Computed values

Formula & Symmetry & Case & Functional & Remark & Result \\
\hline
Li2CdSiS2Se2 & Pc & - & MS2 & doubtful: it includes the strain energy of another functional's geometry & ΔE relative to the Fmm2 configuration -2.844 meV per atom \\
Pd4In3Sn3 & No. 13 & - & PET-OMat-S (machine-learned potential) & - & average volume per atom 21 Å^3/atom \\
SiCl4 & No. 217 & - & DFT-LDA & - & me* 0.65 m₀ \\
Cu2Cr3TaS8 & No. 166 & 120° magnetically ordered state & HISS & - & highest spin moment of any atom 2.748 Bohr magnetons; total energy with respect to the solution started from parallel spins 32.15 meV per Cr atom \\